Q: What does r²SCAN+U give for Ca2TaMoO6 (P21/c) (temperature: 300, grain: 20) (remark: without scattering by spins)?
A: The phonon thermal conductivity κ_ph in the direction where it is highest, from the Boltzmann equation with r2SCAN+U at room temperature is 6.60 W/m·K, the directionally averaged isotopically pure lattice thermal conductivity κ_lat at room temperature from the Boltzmann transport equation with r²SCAN+U is 6.25 W/m·K, the a-axis lattice thermal conductivity κ_lat at room temperature (r2SCAN+U, phonon BTE) is 6.23 W/m·K, the κ_lat,b (300 K, BTE, r²SCAN+U) is 5.93 W/m·K and the lattice thermal conductivity along the c axis at room temperature (BTE, r2SCAN+U) is 6.51 W/m·K.

Q: What does r²SCAN give for BaMo2O4(AsO4)2 (P21/c, #14)?
A: The theoretical band gap is 3.23 eV.

Q: What does perturbation theory (r²SCAN) give for Ba3AlP3 (Cmce, #64) (temperature: 600, bands: hse06, carriers: holes, doping: 19)?
A: The ε_inf specified in the AMSET settings is 7.7.

Q: What does r²SCAN give for PmS2 (P21/c, #14)?
A: The formation energy is -2.03 eV atom⁻¹.

Task: estimate the Meep, on r²SCAN+U with the gap of HSE06 result for spinel CoFe2O4.
Answer: wire grid polarizer contrast ratio at 248 nm 32.3 dB and wire grid polarizer transmission (248 nm) 45 %

Task: estimate the r²SCAN+U with the gap of HSE06, with independent particles result for Sr3V5O12 (Ia-3d, #230).
Answer: extinction coefficient κ of the film at a wavelength of 193 nm 0.46 and real part of the film's complex refractive index at 193 nm 2.32

Task: estimate the r²SCAN, Reuss's bound at 300 K result for TaV2C2 (R-3m, #166).
Answer: B_R (300 K, r2SCAN) 244.1 GPa

Q: What does r²SCAN give for ZnBeSi2N4 (Pc, #7)?
A: The magnetic moment is 0.00 μB per atom.